DFT results

Task: estimate the harmonic transition-state theory on RPBE//rev-vdW-DF2 result for MoCl3* → MoCl2* + Cl* on the Mo/Si-terminated (110) surface of tetragonal MoSi2 (remark: no saddle, and the path may rise further).
Answer: log10 of the forward rate constant in s⁻¹ (200 °C) 11.7, log10 of the forward rate constant in s⁻¹ (300 °C) 11.8, log10 of the forward rate constant in s⁻¹ (400 °C) 11.9 and log10 of the backward rate constant in s⁻¹ (300 °C, per site at unit coverages) 10.8

Task: estimate the harmonic transition-state theory on RPBE//rev-vdW-DF2 result for the reaction Ru(Me-amd)(CO)2* → Ru(Me-amd)(CO)* + CO* on Ru(10-15) (Me-amd: N,N'-dimethylacetamidinate).
Answer: log10 of the forward rate constant in s⁻¹ (200 °C) 13.0, log10 of the forward rate constant in s⁻¹ (300 °C) 13.1, log10 of the forward rate constant in s⁻¹ (400 °C) 13.1 and log10 of the backward rate constant in s⁻¹ (300 °C, per site at unit coverages) 11.6

Q: What does harmonic transition-state theory on optB88-vdW//rev-vdW-DF2 give for CH3C(CH2)NCH(ads) → CH3C(CH)NCH(ads) + H(ads) on Si-terminated CoSi2(111) (remark: the same calculation in rev-vdW-DF2 missed its lab check on barriers)?
A: The log10 of the forward rate constant in s⁻¹ (200 °C) is 8.6, the log10 of the forward rate constant in s⁻¹ (300 °C) is 9.3, the log10 of the forward rate constant in s⁻¹ (400 °C) is 9.8 and the log10 of the backward rate constant in s⁻¹ (300 °C, per site at unit coverages) is 8.1.

Task: estimate the harmonic transition-state theory on rev-vdW-DF2 result for the surface reaction Mo(HBr)(NH)(ads) → Mo(NH)(ads) + HBr(ads) on Mo/N-terminated β-Mo2N(001) (remark: this method missed its lab check on barriers).
Answer: log10 of the forward rate constant in s⁻¹ (200 °C) 9.5, log10 of the forward rate constant in s⁻¹ (300 °C) 10.1 and log10 of the forward rate constant in s⁻¹ (400 °C) 10.4

Task: estimate the harmonic transition-state theory on rev-vdW-DF2 result for the reaction Ir(EtCp)(chd)* + O* → Ir(cyclo[C(CHCH3)CHCHCHCH])(chd)* + OH* on Ir(111) (chd: 1,3-cyclohexadiene) (remark: this method missed its lab check on barriers).
Answer: log10 of the forward rate constant in s⁻¹ (200 °C, per site at unit coverages) 0.8, log10 of the forward rate constant in s⁻¹ (300 °C, per site at unit coverages) 3.2, log10 of the forward rate constant in s⁻¹ (400 °C, per site at unit coverages) 4.9 and log10 of the backward rate constant in s⁻¹ (300 °C, per site at unit coverages) -19.4

Q: What does harmonic transition-state theory on rev-vdW-DF2 give for the elementary step CCHCHCCHC* → CCHCHC* + CHC* on Rh(111) at an I precoverage of 3.0 nm⁻² (surface cell area 1.01 nm²) (remark: this method missed its lab check on clean surfaces' barriers)?
A: The log10 of the forward rate constant in s⁻¹ (200 °C) is -2.5, the log10 of the forward rate constant in s⁻¹ (300 °C) is 0.3, the log10 of the forward rate constant in s⁻¹ (400 °C) is 2.2 and the log10 of the backward rate constant in s⁻¹ (300 °C, per site at unit coverages) is 0.3.

Task: estimate the harmonic transition-state theory on rev-vdW-DF2 result for the reaction BH2Br* → BH2* + Br* on Mo(321) (remark: this method missed its lab check on barriers).
Answer: log10 of the forward rate constant in s⁻¹ (200 °C) 12.7, log10 of the forward rate constant in s⁻¹ (300 °C) 12.7, log10 of the forward rate constant in s⁻¹ (400 °C) 12.7, log10 of the backward rate constant in s⁻¹ (300 °C, per site at unit coverages) -0.9 and log10 of the reaction probability per collision from the gas (300 °C) 0.0

Q: What does harmonic transition-state theory on r²SCAN+rVV10//rev-vdW-DF2 give for CH3CH2CH2* → CH3CH2CH* + H* on N/Ti-terminated TiN(100) (remark: the same calculation in rev-vdW-DF2 missed its lab check on barriers)?
A: The log10 of the forward rate constant in s⁻¹ (200 °C) is -9.4, the log10 of the forward rate constant in s⁻¹ (300 °C) is -5.7, the log10 of the forward rate constant in s⁻¹ (400 °C) is -3.1 and the log10 of the backward rate constant in s⁻¹ (300 °C, per site at unit coverages) is 6.1.

Q: What does harmonic transition-state theory on optB88-vdW//rev-vdW-DF2 give for the SiIOH_ads → SiOH_ads + I_ads step on the Ru/Si-terminated surface of CsCl-type RuSi(110) (remark: the same calculation in rev-vdW-DF2 missed its lab check on barriers)?
A: The log10 of the forward rate constant in s⁻¹ (200 °C) is 11.4, the log10 of the forward rate constant in s⁻¹ (300 °C) is 11.5, the log10 of the forward rate constant in s⁻¹ (400 °C) is 11.7 and the log10 of the backward rate constant in s⁻¹ (300 °C, per site at unit coverages) is 8.5.

Task: estimate the harmonic transition-state theory on optB88-vdW//rev-vdW-DF2 result for the surface reaction CH3C(CH)OH_ads → CH2C(CH)OH_ads + H_ads on single-crystal Ni(111) (remark: the same calculation in rev-vdW-DF2 missed its lab check on barriers).
Answer: log10 of the forward rate constant in s⁻¹ (200 °C) 5.8, log10 of the forward rate constant in s⁻¹ (300 °C) 7.0, log10 of the forward rate constant in s⁻¹ (400 °C) 7.8 and log10 of the backward rate constant in s⁻¹ (300 °C, per site at unit coverages) 6.5

Q: What does harmonic transition-state theory on rev-vdW-DF2 give for the reaction Al(N(CH3)2)3* + Ti(N(CH3)2)2Cl2* → Al(N(CH3)2)3Cl* + Ti(N(CH3)2)2Cl* on Al-terminated Al3Ti(110) (remark: this method missed its lab check on barriers; close to its periodic image, so may depend on the cell's size; a much lower path may exist)?
A: The log10 of the forward rate constant in s⁻¹ (200 °C, per site at unit coverages) is -1.5, the log10 of the forward rate constant in s⁻¹ (300 °C, per site at unit coverages) is 1.2, the log10 of the forward rate constant in s⁻¹ (400 °C, per site at unit coverages) is 3.1 and the log10 of the backward rate constant in s⁻¹ (300 °C, per site at unit coverages) is 3.5.

Q: What does harmonic transition-state theory on optB88-vdW//rev-vdW-DF2 give for Ta(CH3)2NCl2* → Ta(CH3)NCl2* + CH3* on the N-terminated ε-TaN(10-11) surface (remark: the same calculation in rev-vdW-DF2 missed its lab check on barriers)?
A: The log10 of the forward rate constant in s⁻¹ (200 °C) is 9.8, the log10 of the forward rate constant in s⁻¹ (300 °C) is 10.4, the log10 of the forward rate constant in s⁻¹ (400 °C) is 10.8 and the log10 of the backward rate constant in s⁻¹ (300 °C, per site at unit coverages) is -0.2.

Q: What does harmonic transition-state theory on rev-vdW-DF2 give for the reaction CH2OH* → CH2* + OH* on Si-terminated C54-TiSi2(111) (remark: this method missed its lab check on barriers)?
A: The log10 of the forward rate constant in s⁻¹ (200 °C) is 6.0, the log10 of the forward rate constant in s⁻¹ (300 °C) is 7.3, the log10 of the forward rate constant in s⁻¹ (400 °C) is 8.2 and the log10 of the backward rate constant in s⁻¹ (300 °C, per site at unit coverages) is -2.7.

Q: What does harmonic transition-state theory on RPBE//rev-vdW-DF2 give for the surface reaction NH2N_ads → NH2_ads + N_ads on single-crystal Cu(111)?
A: The log10 of the forward rate constant in s⁻¹ (200 °C) is -1.5, the log10 of the forward rate constant in s⁻¹ (300 °C) is 0.9, the log10 of the forward rate constant in s⁻¹ (400 °C) is 2.7 and the log10 of the backward rate constant in s⁻¹ (300 °C, per site at unit coverages) is 3.3.

Task: estimate the harmonic transition-state theory on optB88-vdW//rev-vdW-DF2 result for the reaction Ni(CH3N(CH3)CH2CHN(CH3)CH3)* → Ni* + CH3N(CH3)CH2CHN(CH3)CH3* on Al/Ni-terminated NiAl(110) (remark: the same calculation in rev-vdW-DF2 missed its lab check on barriers; the saddle has no imaginary mode on a rigid slab; DFT didn't follow the whole path).
Answer: log10 of the forward rate constant in s⁻¹ (200 °C) -0.2, log10 of the forward rate constant in s⁻¹ (300 °C) 2.0, log10 of the forward rate constant in s⁻¹ (400 °C) 3.5 and log10 of the backward rate constant in s⁻¹ (300 °C, per site at unit coverages) 6.6

Q: What does harmonic transition-state theory on rev-vdW-DF2 give for the reaction Al(CH3CH(CH2)CH3)2(EtCp)* → Al(CH3CH(CH2)CH3)2* + (EtCp)* on Al/Ir-terminated IrAl(110) (remark: this method missed its lab check on barriers; no saddle was found on the path)?
A: The log10 of the forward rate constant in s⁻¹ (200 °C) is 8.6, the log10 of the forward rate constant in s⁻¹ (300 °C) is 9.8, the log10 of the forward rate constant in s⁻¹ (400 °C) is 10.5, the log10 of the backward rate constant in s⁻¹ (300 °C, per site at unit coverages) is 6.4 and the log10 of the reaction probability per collision from the gas (300 °C) is 0.0.